DFT results

Q: What does HSE06 hybrid DFT give for a (010) slab of Ag2GeK2Se4 (Fddd) (10.2 Å film)?
A: The electron affinity is 3.35 eV.

Task: estimate the DFT-LDA result for a (001) slab of BiO4Ru (P21/c) (7.3 Å film).
Answer: electron affinity 5.19 eV

Q: What does r2SCAN meta-GGA give for a (100) slab of perovskite CdO3Sn (8.4 Å film)?
A: The electron affinity is 5.24 eV.

Q: What does DFT (PBEsol) give for a sheet of Ge2O3?
A: The electron affinity is 2.25 eV.

Q: What does DFT (PBEsol) give for the (110) surface of Sn2OFBr (Cmme) (5.1 Å film)?
A: The electron affinity is 2.84 eV.

Q: What does r²SCAN+rVV10 give for a sheet of MgGeF4 (P1) (2 layers)?
A: The electron affinity is 2.01 eV.

Task: estimate the DFT (PBEsol) result for a (110) slab of CuS3ScSn (Cmc21) (10.8 Å film).
Answer: electron affinity 3.94 eV

Task: estimate the HSE06 hybrid DFT result for a (0001) slab of hexagonal Br3La (20.0 Å film).
Answer: electron affinity 2.64 eV

Q: What does mBEEF give for a (100) slab of Ag2KO4V (I-42m) (14.5 Å film)?
A: The electron affinity is 3.99 eV.

Task: estimate the DFT (PBEsol) result for the (110) surface of LiCdBO3 (P-1) (8.8 Å film).
Answer: electron affinity 2.93 eV

Task: estimate the OFR2 result for a (0001) slab of CdO (P63/mmc) (9.5 Å film).
Answer: electron affinity 4.86 eV

Task: estimate the r2SCAN meta-GGA result for a (11-20) slab of ordered Cd0.5Hg0.5S0.5Se0.5 (P3m1) (6.4 Å film).
Answer: electron affinity 4.17 eV